Calculated properties

Q: What does DFT (r2SCAN) give for tetragonal Zr4Ta3 (No. 139)?
A: The nearest neighbours (Ta–Ta) is 2.80 Å and the nearest neighbours (Zr–Ta) is 2.94 Å.

Q: What does DFT (r2SCAN) give for tetragonal Nb2FeIn (No. 123)?
A: The nearest neighbours (Nb–Fe) is 2.64 Å and the nearest neighbours (In–In) is 2.96 Å.

Task: estimate the DFT (r2SCAN) result for Cs2KSnF8 (P2/m).
Answer: nearest neighbours (F–F) 1.96 Å, nearest neighbours (Sn–F) 1.96 Å, nearest neighbours (K–F) 2.69 Å and nearest neighbours (Cs–F) 2.88 Å

Task: estimate the r2SCAN+rVV10 result for monoclinic ZnSn2F6 (No. 12).
Answer: nearest neighbours (Zn–F) 2.00 Å and nearest neighbours (Sn–F) 2.18 Å